Calculated properties

transition-state theory on ωB97M-V//r²SCAN+rVV10 (no better than guessing on published processes) run on amorphous Si3N4 with 4.3 NH2 and 4.3 NH per nm² versus amorphous SiO2 with 4.1 OH per nm², initial uptake of tetrakis(ethylmethylamido)hafnium with no inhibitor, precursor at 10 Pa (remark: r2SCAN+rVV10 missed its lab check on sticking probabilities; first steps on ideal surfaces, not a film's selectivity; one patch of a glass that a learned potential made; the slab has a lower form; this approach missed its lab check on selectivity; uptake on SiO2 may be too high) finished: log10 of the relative uptake rate, Si3N4 vs. SiO2, at 150 °C = -0.1, log10 of the relative uptake rate, Si3N4 vs. SiO2, at 250 °C = -1.3, log10 of the relative uptake rate, Si3N4 vs. SiO2, at 350 °C = -2.5